{"formula": "hexagonal perovskite Ba₅Ta₄O₁₅(0001) with a marcasite-type NiSb₂(010) overlayer", "xc": "r²SCAN+rVV10", "closest atomic contact across the interface [Å]": 2.88, "potential step due to the interface dipole [eV]": 1.41}
{"formula": "InₓGa₁₋ₓAs (x = 0.6875)/InₓGa₁₋ₓAs (x = 0.5) heterojunction, pseudomorphic on InP(001)", "xc": "HSE06 + SOC", "Ec(In₀.₅Ga₀.₅As) - Ec(In₀.₆₈₇₅Ga₀.₃₁₂₅As) [eV]": 0.124, "Ev(In₀.₆₈₇₅Ga₀.₃₁₂₅As) - Ev(In₀.₅Ga₀.₅As) [eV]": 0.051, "calculated Eg(In₀.₆₈₇₅Ga₀.₃₁₂₅As) [eV]": 0.477, "calculated Eg(In₀.₅Ga₀.₅As) [eV]": 0.652}
{"formula": "P4/nmm Ba2OTe(001) on R-3m GeSb2Te4(0001)", "xc": "r²SCAN+rVV10", "work of separation [J/m²]": 0.36, "closest atomic contact across the interface [Å]": 3.72, "potential step due to the interface dipole [eV]": -0.56}
{"formula": "Ru(0001) in contact with CeO₂(111) (fluorite type)", "xc": "r²SCAN+rVV10", "interfacial spacing d [Å]": 1.53}
{"formula": "rhombohedral perovskite LaCuO₃(11-20) with a hexagonal Ti(0001) overlayer", "xc": "r²SCAN+rVV10", "work of separation [J/m²]": 7.58, "closest atomic contact across the interface [Å]": 1.92, "CPD [eV]": -1.37}
{"formula": "Pd(111) on CdF2(111) (fluorite structure)", "xc": "r²SCAN+rVV10", "remark": "this method failed a lab check: a work of adhesion's change between two substrates", "work of separation [J/m²]": 0.82, "metal–substrate work of adhesion Wa (not exceeding 2σ_metal) [J/m²]": 0.82, "equilibrium contact angle [deg]": 125}
{"formula": "P substituting for Si at the Si(001)/SiO₂ interface (rough model)", "case": "1.69·10¹⁴ at./cm²", "xc": "HSE06", "remark": "another sort of site lies lower; a nearly equal site gives another shift; includes band bending; an idealized interface; this method failed its lab check", "ΔV_dopant (electron energy, SiO₂ − Si) [eV]": -0.63}
{"formula": "Ge in place of Si at the interface of NiSi(101) on Si(111)", "case": "1.95×10¹⁴ per cm²", "xc": "HSE06", "remark": "an idealized interface; the same calculation in r2SCAN failed its lab check", "ΔE_seg (bulk Si → interface) [eV]": -0.04, "interface segregation energy with respect to a bulk-like site in NiSi [eV]": -0.40, "partitioning energy (bulk NiSi minus bulk Si) [eV]": 0.36, "dopant-induced shift of the electron Schottky barrier [eV]": 0.00}
{"formula": "Rh(111) in contact with Li₃PO₄(110) (lithiophosphate type)", "xc": "r²SCAN+rVV10 with HSE06 band edges", "n-type barrier height [eV]": 4.64}
{"formula": "monolayer HfSe2 on CoSi2(110)", "xc": "r²SCAN+rVV10", "ideal work of separation (unrelaxed) [J/m²]": 0.553, "height of the monolayer above the substrate surface [Å]": 2.659, "work function Φ of the contact [eV]": 5.060, "change in E_vac after adding the 2D layer [eV]": -0.132}
{"formula": "WN/Ge(001)", "xc": "r2SCAN", "interfacial energy per unit area (γ_int) [J/m²]": -0.30}
{"formula": "orthorhombic Ti₃B₄(001) with a hexagonal PtSn(10-11) overlayer", "xc": "r²SCAN+rVV10", "work of separation [J/m²]": 3.84, "closest atomic contact across the interface [Å]": 2.24, "CPD [eV]": 1.06}
{"formula": "crystalline ScTiN₂ on a-HfO₂, with 7 interfacial O atoms per nm²", "xc": "r2SCAN", "remark": "a learned potential made the glass; this method failed its lab check", "effective metal work function [eV]": 3.527}
{"formula": "RhAs/InAs(001)", "xc": "r²SCAN with HSE06 band edges", "remark": "this method failed its lab check", "n-type barrier height [eV]": -0.23, "p-type barrier height [eV]": 0.48}
{"formula": "2D heterostructure PtTe₂/ZrNI", "xc": "r²SCAN+rVV10 with HSE06 band edges", "Ec(PtTe₂) - Ec(ZrNI) [eV]": 0.358}
{"formula": "P63mc CdSe(11-20) on Pbca HfO2(010)", "xc": "r²SCAN+rVV10 with HSE06 band edges", "Ev(CdSe) - Ev(HfO₂) [eV]": 2.41, "Ec(CdSe) - Ec(HfO₂) [eV]": -2.15}